Computed values

[DFT (PBEsol)] Zn diffusion along the (11-22)[1-100] symmetric tilt grain boundary in hcp Ru (remark: the same calculation in r2SCAN missed its lab check): energy of substitutional Zn above the most favourable Zn configuration there = 0.00 eV, energy of the Zn–vacancy complex on Ru sites above the most stable Zn configuration there = 2.30 eV